Simulation summary

- BiSb2Se4 (space group Cmcm), neutral missing bismuth atom: r2SCAN+rVV10 vacancy-induced change in total magnetic moment 0.00 μB
- ordered Ba0.75Sr0.25O (space group Pm-3m), neutral missing oxygen atom: r²SCAN vacancy-induced change in total magnetic moment 1.04 μB
- Sr2Pt4In3 (space group Cmce), neutral missing strontium atom: GGA-PBEsol vacancy-induced change in total magnetic moment 0.00 μB
- V5SiC2 (space group I4/mcm), neutral C vacancy: r²SCAN vacancy-induced change in total magnetic moment 0.00 μB
- Sr4Hf3TiO12 (space group P-1), neutral missing oxygen atom: r²SCAN vacancy-induced change in total magnetic moment 0.00 μB
- TaW4N6 (space group P6_3/mcm), neutral missing nitrogen atom: r²SCAN vacancy-induced change in total magnetic moment 0.00 μB
- Cu2HgGeSeS3 (space group Cm), neutral missing mercury atom: r²SCAN vacancy-induced change in total magnetic moment 0.00 μB
- V3Si2O8 (space group Pc), neutral V vacancy: r2SCAN+U vacancy-induced change in total magnetic moment 3 μB
- InNbO3 (space group R-3), neutral missing oxygen atom: r2SCAN+rVV10 vacancy-induced change in total magnetic moment 0.00 μB
- Nd5AgTe4 (space group Immm), neutral missing tellurium atom: r2SCAN+rVV10 (remark: 4f moments left out) vacancy-induced change in total magnetic moment 0.00 μB
- Li4NpO5 (space group I4/m), neutral missing oxygen atom: r2SCAN+U vacancy-induced change in total magnetic moment 0.00 μB
- Hf6C2N3 (space group P-31m), neutral missing nitrogen atom: r²SCAN vacancy-induced change in total magnetic moment 0.00 μB
- GeSiTe3 (space group P1), neutral missing germanium atom: r2SCAN+rVV10 vacancy-induced change in total magnetic moment 0.00 μB
- Na2SiO3 (space group Cmc2_1), neutral missing silicon atom: r²SCAN vacancy-induced change in total magnetic moment 2 μB
- GdVO4 (space group I41/a), neutral O vacancy: r2SCAN+U vacancy-induced change in total magnetic moment 2 μB
- LaPd2Ga3 (space group P6/mmm), neutral missing palladium atom: r²SCAN vacancy-induced change in total magnetic moment 0.00 μB
- BiCoO(AsO4) (space group P-1), neutral O vacancy: r2SCAN+U vacancy-induced change in total magnetic moment 0.00 μB
- Er4AlS2 (space group Cmcm), neutral S vacancy: r²SCAN (remark: 4f moments left out) vacancy-induced change in total magnetic moment 0.00 μB
- Ti7NbN8 (space group Fm-3m), neutral missing nitrogen atom: r²SCAN vacancy-induced change in total magnetic moment 0.00 μB
- NiAs-type PtSn (space group P6_3/mmc), neutral missing platinum atom: GGA-PBEsol vacancy-induced change in total magnetic moment 0.00 μB
- KCu2VSe4 (space group Ama2), neutral Cu vacancy: r²SCAN vacancy-induced change in total magnetic moment 0.00 μB
- Ca3Ag8 (space group Im-3m), neutral missing calcium atom: r²SCAN vacancy-induced change in total magnetic moment 0.00 μB
- CrO3 (space group Ama2), neutral missing oxygen atom: r²SCAN vacancy-induced change in total magnetic moment 2 μB
- BiCuTe2 (space group Pnma), neutral missing tellurium atom: r2SCAN+rVV10 vacancy-induced change in total magnetic moment 0.00 μB